Calculated properties

crystal	system	functional	remark	ionization energy [eV]
AlGa2Sb3S9	sheet	r²SCAN	doubtful	6.1
OPb	2D sheet	HSE06@PBE	-	5.7
F$_{6}$SnZr	2D sheet, strained +1% along both in-plane axes	GGA-PBEsol	-	7.0
GeSb2S4	sheet, -0.5% biaxial strain in its plane	PBE0@PBE	doubtful	5.6
HfS$_{4}$Sn	2D sheet	GGA-PBE	-	6.5
BiSb3Se3Te3	sheet	DFT-LDA	doubtful	5.7
PbS	2D sheet, keeping the PbSe lattice	DFT-LDA	-	4.9
AsBrZr	2D sheet, +2.4% in-plane uniaxial strain perpendicular to the shortest lattice vector	PBE0@PBE	doubtful	5.8
VReSe2S2	sheet	r²SCAN	doubtful	5.5
GaTe	sheet	GGA-PBE	-	5.2
Al$_{2}$SeTe	2D sheet	r²SCAN	doubtful	5.6
BiGa$_{2}$Sb$_{3}$Te$_{9}$	2D sheet, keeping the InGa$_{2}$Sb$_{3}$Te$_{9}$ lattice	GGA-PBEsol	doubtful	4.9
SSe$_{5}$Sn$_{3}$	2D sheet	HSE03	doubtful	6.5
PtS$_{4}$Zr	2D sheet, -1% in-plane uniaxial strain perpendicular to the shortest lattice vector	HSE06@PBE	-	6.3
SnPtS3Se	sheet, +3% uniaxial strain along a shortest lattice vector	GGA-PBEsol	doubtful	6.3
Al$_{2}$GaIn$_{3}$Se$_{6}$	2D sheet	WC	doubtful	6.1
WSe2	sheet	GGA-PBE	-	5.1
SSeSnZn	2D sheet, -1% in-plane uniaxial strain perpendicular to the shortest lattice vector	HSE	doubtful	5.1
As$_{2}$Se$_{3}$	2D sheet	GGA-PBEsol	-	5.2
Sn2SSe3	sheet	BLYP	-	5.9
BiInSe$_{3}$	2D sheet, strained +0.75% along both in-plane axes	PBEsol+D3	doubtful	5.7
InS	2D sheet, strained +0.5% along both in-plane axes	r²SCAN	-	6.0
W2MoS5Se	sheet	GGA-PBE	doubtful	5.8
MoTe2	sheet, +2.4% uniaxial strain along a shortest lattice vector	PBE0@PBE	-	5.4